When Ba2CuAgF12 [C2/m] is calculated with SG4, the electronic density of states near the Fermi level (within about 0.4 eV) is 0.514 states/eV per atom.
We ran r²SCAN on Sn$_\text{In}$ (next to 4 Ca, 2 Ga and 6 In) in ordered CaIn$_{2.5}$Ga$_{0.5}$ [I4/mmm] (1 in 20) and found that its electronic density of states near the Fermi level (within about 0.4 eV) is 0.455 states/eV per atom.
We ran MS-PBEl on neutral V$_\text{Nb}$ in C5 Hf2 Nb1 Ta2 [I4/mmm] (50-atom cell) and found that its electronic density of states near the Fermi level (within about 0.4 eV) is 0.225 states/eV per atom.
We ran GGA-PBEsol on Si$_\text{Pd}$ (site 1 of 2) in D022 NbPd$_{3}$ (3.7% Si) and found that its electronic density of states near the Fermi level (within about 0.4 eV) is 0.499 states/eV per atom.
We ran r²SCAN on S$_\text{O}$ in Ga1 La3 O1 [R$\bar{3}$m] (1 in 7) and found that its electronic density of states near the Fermi level (within about 0.4 eV) is 0.671 states/eV per atom.
We ran GGA-PBEsol on Ge$_\text{In}$ in In1 Ni3 S2 Sn1 [R$\bar{3}$m] (1 in 4) and found that its electronic density of states near the Fermi level (within about 0.4 eV) is 0.515 states/eV per atom.
We ran GGA-PBEsol on Co3 Fe4 Pd1 [I4$_{1}$/amd] and found that its electronic density of states near the Fermi level (within about 0.4 eV) is 0.947 states/eV per atom, its spin polarisation in the vicinity of the Fermi level is -66.41 %, its stiffness matrix element C11 is 208.9 GPa, its stiffness matrix element C12 is 213.8 GPa, its stiffness matrix element C13 is 189.0 GPa and its stiffness matrix element C33 is 238.7 GPa.
When neutral Ti$_\text{Co}$ in Al3 Co2 Ti3 [P$\bar{6}$2m] (24-atom cell) is calculated with WC, the electronic density of states near the Fermi level (within about 0.4 eV) is 0.800 states/eV per atom.